Calculated properties

crystal, symmetry, case, method, remark, result
In2AlGa2P4As, "Cm, No. 8", -, DFT-r2SCAN, -, enthalpy of formation -0.5 eV/atom
MnFeAl2, "I-4m2, No. 119", -, MACE-MPA-0 (machine-learned potential), doubtful: the cell is unstable against strain in DFT, elastic constant C11 139.8 GPa; elastic constant C12 139.6 GPa; elastic constant C13 89.23 GPa; elastic constant C33 161.9 GPa; elastic constant C44 93.30 GPa
NbPtSeSTe2, -, freestanding sheet, rSCAN, doubtful, work function Φ 4.6 eV
Nb5Al3, I4/mcm, -, r²SCAN+D3(BJ)-ATM, -, D(E) averaged from about 0.4 eV below to about 0.4 eV above E_F 0.676 states/eV per atom
CaTiO3, "R-3, No. 148", "(10-11)-oriented surface, 17.4-Å-thick slab", DFT (LDA), -, electron affinity χ 1.6 eV
Ti4WCo3, P4/mmm, -, EAM (force field), -, mean atomic volume 15 A^3/atom
Ni3Ge2, "R-3m, No. 166", "(0001)-oriented surface, 18.3-Å-thick slab", WC, -, theoretical electronic band gap 0.0 eV
Nb4AlGeC2, "P-6m2, No. 187", "(11-20)-oriented surface, 4.7-Å-thick slab", SevenNet-l3i5 (machine-learned potential), -, surface energy 2.2 J/m²
RuWO5, "Pmma, No. 51", "(1 1 0)-oriented surface, 6.7-Å-thick slab", r²SCAN+rVV10, doubtful, work function Φ 5.5 eV
NbNiSi2, "P4/nmm, No. 129", "(1 0 0)-oriented surface, 7.1-Å-thick slab", DFT-r2SCAN, -, D(E) averaged from about 0.2 eV below to about 0.2 eV above E_F 0.732 states/eV per atom; degree of spin polarisation around E_F -3.09 %; maximum local spin moment 0.064 μB
Ca2CdI6, C2/m, "neutral I vacancy (next to 2 Ca and 1 Cd), 27-atom cell", r²SCAN+D3(BJ), -, total magnetic moment per cell 1 μB; maximum local spin moment 0.339 μB
ZrTaSe2Te2, "P-3m1, No. 164", -, rVV10, -, bulk modulus 36 GPa
Pu2Rh2In, P4/mbm, -, optB86b-vdW+SOC, -, magnetic moment per atom 1.7 μB/atom
SrMg2Rh, "R3m, No. 160", "neutral Mg on the Rh site (Mg_Rh), 32-atom host supercell", DFT-r2SCAN, -, mean radial displacement of the defect's first coordination shell (positive outward) 0.114 Å; maximum displacement of a host atom from its unrelaxed position 0.153 Å
PdPt3P2Te6, "C2/m, No. 12", -, MACE-MPA-0 (machine-learned potential), -, bulk modulus 39 GPa
Hf3Nb2C3N2, I4/mmm, "(110) surface, 9.0 Å film", HSEsol, -, work function Φ 3.0 eV
Sc4TiO4Se4, "C2/m, No. 12", -, DFT-r2SCAN, -, theoretical electronic band gap 0.2 eV
MgTeMoO6, P21212, -, r²SCAN+rVV10, -, strong-absorption edge at α = 10 × 10⁴ cm⁻¹ 3.433 eV; reflectivity at 589 nm 15.85 %; index of refraction n for 589 nm light 2.323; 589 nm extinction coefficient 0.000; index of refraction n for 193 nm light 2.340; 193 nm extinction coefficient 0.950
MnPt5, "Cmmm, No. 65", "(0 1 0)-oriented surface, 11.7-Å-thick slab", DFT-HSE06, -, theoretical electronic band gap 0.0 eV
AuZn4Ga, "P4/mmm, No. 123", "Si substitutional on Ga (Si_Ga), 1/4 substitution", HISS, -, D(E) averaged from about 0.4 eV below to about 0.4 eV above E_F 0.189 states/eV per atom
Fe5Co2Rh, "I4/mmm, No. 139", -, DFT-PBEsol, -, "D(E) averaged from about 0.4 eV below to about 0.4 eV above E_F 0.761 states/eV per atom; degree of spin polarisation around E_F -47.23 %; maximum local spin moment 2.771 μB; magnetocrystalline anisotropy energy (positive for an easy axis) 0.002 meV atom⁻¹; MCA energy density (+ easy axis, − easy plane) 0.031 MJ/m³; orbital moment of the most magnetic element 0.057 μB"
Cd3B2O6, "P-1, No. 2", "neutral missing Cd atom (v_Cd) (site 3 of 3), 44-atom cell, chemical potentials of the pure elements", DFT-PBEsol, doubtful: the cell isn't fully relaxed, energy of formation 4.7 eV
Mn2Ge, "P63/mmc, No. 194", -, optB86b-vdW, -, D(E) averaged from about 0.4 eV below to about 0.4 eV above E_F 0.988 states/eV per atom; degree of spin polarisation around E_F -10.63 %; maximum local spin moment 2.119 μB
AgFeO2, "C2/c, No. 15", "(0 0 1)-oriented surface, 7.4-Å-thick slab", DFT-r2SCAN, -, magnetic moment per atom 1.1 μB/atom